According to DFT-PBEsol, half-Heusler YNiBi [F-43m] (-2% biaxial strain in the (001) plane) (remark: without LO-TO splitting) has a top optical phonon of 199 cm-1. According to PET-OMAD-S (machine-learned potential), hexagonal CdMoN$_{2}$ [P6$_{3}$mc] (remark: without LO-TO splitting) has a top optical phonon of 733 cm-1.